Simulation summary

tin ditelluride (space group Ibam) | r²SCAN+rVV10 | density of states at the Fermi level with spin-orbit coupling 0.017 per eV per atom